DFT results

Crystal, Symmetry, System, Functional, Result
B2C2Cd3Ge3, P-6m2, at p = 6 GPa, DFT (r2SCAN), unit-cell parameter a 3.553 angstrom; c lattice constant 13.52 angstrom; density ρ 6.752 g/cc; average nearest-neighbour interatomic distance 2.161 angstrom; min. B–1NN distance 2.149 angstrom; maximum first-shell bond length around boron 2.149 angstrom
NiO4Pt, C2/m, (100) plane strained biaxially by -2%, PBE+D3(BJ), V/N 11 Å³ per atom